Calculated properties

ordered Sr$_{0.5}$Ca$_{0.5}$NiP in P-3m1 was studied in r2SCAN, where its permittivity at 633 nm (ε1) equals -0.92 and its permittivity at 633 nm (ε2) equals 5.4.
La$_2$Mg$_3$Rh$_2$ in C2/m was studied in r2SCAN, where its permittivity at 633 nm (ε1) equals -0.40 and its permittivity at 633 nm (ε2) equals 21.
Mg$_2$PdAu in P4/mmm was studied in r2SCAN, where its permittivity at 633 nm (ε1) equals -17 and its permittivity at 633 nm (ε2) equals 7.9.
Mg$_{12}$In$_3$Bi in P4/mmm was studied in r2SCAN, where its permittivity at 633 nm (ε1) equals -26 and its permittivity at 633 nm (ε2) equals 22.
Within r2SCAN, Mg$_2$Pt$_4$In$_3$ in Cmce is found to have a permittivity at 633 nm (ε1) of -8.9 and a permittivity at 633 nm (ε2) of 14.
Within r2SCAN, Y$_2$CuGa$_3$ in P3m1 is found to have a permittivity at 633 nm (ε1) of 7.2 and a permittivity at 633 nm (ε2) of 27.
LaIrGeSi in Cmcm was studied in r2SCAN, where its permittivity at 633 nm (ε1) equals 1.8 and its permittivity at 633 nm (ε2) equals 15.
Within r2SCAN, Mg$_8$Pt$_2$In in C2/m is found to have a permittivity at 633 nm (ε1) of -21 and a permittivity at 633 nm (ε2) of 18.
Within r2SCAN, Y$_2$Ni$_{12}$Si$_7$ in P-6 is found to have a permittivity at 633 nm (ε1) of -2.6 and a permittivity at 633 nm (ε2) of 15.
Within r2SCAN, LaCoRh2B in P4/mmm is found to have a permittivity at 633 nm (ε1) of 11 and a permittivity at 633 nm (ε2) of 28.
Within r2SCAN, Ca$_6$Al$_7$ in R-3m is found to have a permittivity at 633 nm (ε1) of -7.5 and a permittivity at 633 nm (ε2) of 13.
Within r2SCAN, Sr$_2$ZnPtO$_6$ in I4/m is found to have a permittivity at 633 nm (ε1) of 2.1 and a permittivity at 633 nm (ε2) of 2.5.